Calculated properties

According to r2SCAN+rVV10, a loss peak (mostly the antisymmetric C-H stretch of CH3 bonded to Si) in the infrared difference spectrum (after less before, reacting groups only, field normal to the surface, 20 cm-1 line width) of the step O-SiMe3* + ZrCp(NMe2)3 → O-Zr(C5H5)(NMe2)2* + SiMe3(NMe2) (earlier: SiMe3(NMe2) binds at O-H and loses NMe2 as HNMe2) on Q³ α-cristobalite SiO2(101) surface (4.9 SiOH nm⁻²) (1.6 nm² cell) (remark: not checked against measurements; the product may have lower forms) has an infrared intensity lost (per cell, as that of one line of the same height) of 13 km/mol.